Calculated properties

## brannerite-type zinc metavanadate, Zn 2p3/2 XPS peak
HSE results
binding energy from the valence band top: 1016.17 eV

## CaCl8Co2Tl (P-1), Ca 2p3/2 XPS peak
HSE results
binding energy from the valence band top: 344.21 eV

## MgO2Zn (Pna21), O 1s XPS peak
HSE results
binding energy from the valence band top: 526.73 eV

## Al2Ru (Fddd), Ru 3d XPS peak, reference: ruthenium, in space group 194
r²SCAN results
binding energy from the valence band top: 280.00 eV
binding energy shift: 0.00 eV
initial state part of the shift: -0.46 eV
screening part of the shift: 0.46 eV

## BaSeS2 (P-421m), Ba 3d core level, reference: barium, in space group 229
r²SCAN results
binding energy from the valence band top: 779.47 eV
binding energy shift: -1.03 eV
initial state part of the shift: -2.35 eV
screening part of the shift: 1.32 eV

## R-niobium pentoxide, Nb 3d XPS peak, reference: niobium, in space group 229
r²SCAN results
binding energy from the valence band top: 204.97 eV
binding energy shift: 2.67 eV
initial state part of the shift: 0.77 eV
screening part of the shift: 1.89 eV

## BaLa2O4 (Pnma), O 1s core level
HSE results
binding energy from the valence band top: 525.77 eV

## Ag2GeS3 (Cmc21), S 2p XPS peak, reference: 2H-TaS2, in space group 194
r²SCAN results
binding energy from the valence band top: 161.65 eV
binding energy shift: 0.84 eV
initial state part of the shift: 0.41 eV
screening part of the shift: 0.43 eV

## Ca3MgO4 (Pmmm), Mg 2p3/2 XPS peak
HSE results
binding energy from the valence band top: 47.80 eV

## indium vanadate (InVO4) (C2/m), O 1s XPS peak
HSE results
binding energy from the valence band top: 526.80 eV

## Ba4In6O13 (Iba2), Ba 3d XPS peak, reference: barium, in space group 229
r²SCAN results
binding energy from the valence band top: 778.65 eV
binding energy shift: -1.85 eV
initial state part of the shift: -3.67 eV
screening part of the shift: 1.81 eV

## CeCsS3Zn (Cmcm), Cs 3d5/2 XPS peak
HSE results
binding energy from the valence band top: 719.55 eV

## O9SrV4 (P4/n), Sr 3d XPS peak, reference: strontium, in space group 225
r²SCAN results
binding energy from the valence band top: 132.84 eV
binding energy shift: -1.36 eV
initial state part of the shift: -3.21 eV
screening part of the shift: 1.85 eV

## GeLi2S4Sr (I-42m), Li 1s XPS peak, reference: lithium, in space group 229
r²SCAN results
binding energy from the valence band top: 54.30 eV
binding energy shift: -0.40 eV
initial state part of the shift: -2.27 eV
screening part of the shift: 1.87 eV

## scheelite-type zirconium germanate, Ge 3d5/2 XPS peak
HSE results
binding energy from the valence band top: 28.30 eV

## Al3GaO6 (P-1), Ga 2p XPS peak, reference: gallium, in space group 64
r²SCAN results
binding energy from the valence band top: 1115.75 eV
binding energy shift: -0.65 eV
initial state part of the shift: -3.05 eV
screening part of the shift: 2.40 eV

## GaInN2 (Pmc21), N 1s XPS peak, reference: TiN, in space group 225
r²SCAN results
binding energy from the valence band top: 395.48 eV
binding energy shift: -1.69 eV
initial state part of the shift: -2.17 eV
screening part of the shift: 0.48 eV

## BeTe4Zn3 (P-43m), Zn 2p XPS peak, reference: zinc, in space group 194
r²SCAN results
binding energy from the valence band top: 1021.61 eV
binding energy shift: -0.19 eV
initial state part of the shift: -1.07 eV
screening part of the shift: 0.88 eV

## AlO4W (C2/m), W 4f7/2 XPS peak
HSE results
binding energy from the valence band top: 32.97 eV

## kesterite CZTSe (I-4), Se 3d XPS peak, reference: 2H-NbSe2, in space group 194
r²SCAN results
binding energy from the valence band top: 54.18 eV
binding energy shift: 1.08 eV
initial state part of the shift: 0.83 eV
screening part of the shift: 0.25 eV

## BaO5Sr4 (C2/m), Ba 3d XPS peak, reference: barium, in space group 229
r²SCAN results
binding energy from the valence band top: 777.65 eV
binding energy shift: -2.85 eV
initial state part of the shift: -4.60 eV
screening part of the shift: 1.74 eV

## O4SbTa (Pnna), Ta 4f XPS peak, reference: tantalum, in space group 229
r²SCAN results
binding energy from the valence band top: 23.82 eV
binding energy shift: 2.22 eV
initial state part of the shift: 0.55 eV
screening part of the shift: 1.67 eV

## zinc-blende cadmium selenide (F-43m), Se 3d XPS peak, reference: 2H-NbSe2, in space group 194
r²SCAN results
binding energy from the valence band top: 53.09 eV
binding energy shift: -0.01 eV
initial state part of the shift: -0.65 eV
screening part of the shift: 0.63 eV

## As3Ga4Sb (P-43m), Sb 3d XPS peak, reference: antimony, in space group 166
r²SCAN results
binding energy from the valence band top: 527.48 eV
binding energy shift: -0.72 eV
initial state part of the shift: -1.17 eV
screening part of the shift: 0.45 eV

## CdCu2GeS2Se2 (C2), Cd 3d5/2 XPS peak
HSE results
binding energy from the valence band top: 402.45 eV

## S3Sb4Se3 (P21/m), Se 3d5/2 XPS peak
HSE results
binding energy from the valence band top: 52.48 eV

## La2O4Zn (C2/m), O 1s XPS peak
HSE results
binding energy from the valence band top: 526.17 eV

## Y2WO6 (P2/c), O 1s core level
HSE results
binding energy from the valence band top: 526.32 eV

## tetradymite-type Sb2SeTe2, Sb 3d XPS peak, reference: antimony, in space group 166
r²SCAN results
binding energy from the valence band top: 528.83 eV
binding energy shift: 0.63 eV
initial state part of the shift: 0.31 eV
screening part of the shift: 0.32 eV

## palmierite-type strontium orthovanadate, V 2p3/2 XPS peak
HSE results
binding energy from the valence band top: 513.72 eV

## InAl7N8 (Cm), N 1s core level
HSE results
binding energy from the valence band top: 393.93 eV

## K2BaMnV2O8 (P-3m1), V 2p3/2 core level
HSE results
binding energy from the valence band top: 514.50 eV